Computed values

| formula | symmetry | theory | result |
|---|---|---|---|
| monoclinic Y4Ru2Te3 | C2/m | DFT (r2SCAN) | volumetric mass density 6.47 g cm⁻³; energy above the convex hull of competing phases 39 meV atom⁻¹; cohesive energy per atom 5.12 eV/atom; total density of states (TDOS) at E_F 0.49 per eV per atom |
| hexagonal Ti2NbC3 | P6_3/mmc | DFT (r2SCAN) | volumetric mass density 5.92 g cm⁻³; cohesive energy per atom 7.29 eV/atom; total density of states (TDOS) at E_F 0.389 per eV per atom |